First-principles data

When RuCo2Al3 (P4/mmm) is calculated with MVS, the density of states within about 0.2 eV of the Fermi level is 0.423 states/eV per atom.
When Cu2Ge (P4/nmm) is calculated with HSE06, the density of states within about 0.2 eV of the Fermi level is 0.271 states/eV per atom.
We ran PBEsol on Ba2CuCl6 (I4/mmm) and found that its density of states within about 0.2 eV of the Fermi level is 0.330 states/eV per atom.
We ran PBEsol on Mo2S3 (P21/m) and found that its density of states within about 0.2 eV of the Fermi level is 0.433 states/eV per atom.
We ran LDA on InGe2Te3 (Immm) (+3% biaxial strain in the (001) plane) and found that its density of states within about 0.2 eV of the Fermi level is 0.418 states/eV per atom.
When Hg4PbTe5 (R-3m) (on the lattice of Cd4PbTe5) is calculated with r2SCAN, the density of states within about 0.2 eV of the Fermi level is 0.444 states/eV per atom.
When LaLi3Al2 (P6/mmm) (+0.5% uniaxial strain along [11-20]) is calculated with HSE06 (remark: doubtful: the cells may differ in a second way, such as a distortion that only some of them made, so their differences needn't come from the stated change), the density of states within about 0.2 eV of the Fermi level is 0.502 states/eV per atom.
When PdNiIn4 (P4/mmm) is calculated with HSE12s+SOC, the density of states within about 0.2 eV of the Fermi level is 0.305 states/eV per atom.
When Ag2NiSn (P3m1) is calculated with r2SCAN, the density of states within about 0.2 eV of the Fermi level is 0.363 states/eV per atom.
We ran PBEsol on ZrNbGa (I4/mmm) (+1% uniaxial strain along [110]) and found that its density of states within about 0.2 eV of the Fermi level is 0.818 states/eV per atom, its energy relative to the unstrained cell is 1.340 meV/atom and its uniaxial stress, positive in tension is 2.548 GPa.
When Sc3ZnS (Cmcm) is calculated with vdW-DF2, the density of states within about 0.2 eV of the Fermi level is 0.649 states/eV per atom.
We ran r2SCAN on BaNi3Si (P4/nmm) and found that its density of states within about 0.2 eV of the Fermi level is 0.734 states/eV per atom, its shear modulus (Hill average) is 33.65 GPa, its Young's modulus (Hill average) is 89.98 GPa, its elastic constant C11 is 108.7 GPa, its elastic constant C12 is 80.66 GPa and its elastic constant C13 is 76.36 GPa.
When Ni4Rh5Zn (P4/mmm) is calculated with r2SCAN, the density of states within about 0.2 eV of the Fermi level is 1.346 states/eV per atom.
When Ni5Ge2Si3 (P2/m) (at 4.5 GPa) is calculated with revTPSS, the density of states within about 0.2 eV of the Fermi level is 0.389 states/eV per atom.
We ran PBEsol on MgErIr4 (F-43m) and found that its density of states within about 0.2 eV of the Fermi level is 1.727 states/eV per atom, its spin polarisation near the Fermi level is -53.98 % and its largest spin moment on one atom is 2.653 μB.
We ran LDA on Cu2TiN2 (P-3m1) and found that its density of states within about 0.2 eV of the Fermi level is 0.149 states/eV per atom.
We ran PBEsol on TiTa2NiSi4 (Pm) and found that its density of states within about 0.2 eV of the Fermi level is 0.370 states/eV per atom.
We ran rev-vdW-DF2 on W2VSe6 (Cm) and found that its density of states within about 0.2 eV of the Fermi level is 0.473 states/eV per atom.
When Sr2IrPt3In4 (P-4m2) (at 3 GPa) is calculated with r²SCAN+D3(BJ)+SOC, the density of states within about 0.2 eV of the Fermi level is 0.481 states/eV per atom.
When Cu2MnF6 (C2/m) is calculated with vdW-DF-C09, the density of states within about 0.2 eV of the Fermi level is 0.366 states/eV per atom, the spin polarisation near the Fermi level is 99.98 % and the largest spin moment on one atom is 3.566 μB.
We ran N12 on Hf5Zn3 (P4/mmm) and found that its density of states within about 0.2 eV of the Fermi level is 0.665 states/eV per atom.
We ran PBEsol on TaVMo (Imma) (+3.6% shear strain between [010] and [001]) and found that its density of states within about 0.2 eV of the Fermi level is 0.475 states/eV per atom, its energy relative to the unstrained cell is 5.116 meV/atom and its shear stress is 2.925 GPa.
When Zr3O (P6322) is calculated with optB86b-vdW, the density of states within about 0.2 eV of the Fermi level is 0.718 states/eV per atom.
When Ca2Ir4InGe3 (P-4m2) (-3.6% uniaxial strain along [001]) is calculated with PBEsol, the density of states within about 0.2 eV of the Fermi level is 0.440 states/eV per atom, the energy relative to the unstrained cell is 7.227 meV/atom and the uniaxial stress, positive in tension is -3.696 GPa.